We ran RPBE on one adsorbed Cl atom on an W(110) substrate (remark: not checked against measurements) and found that its adsorption energy from the free atom (negative if bound) is -3.729 eV.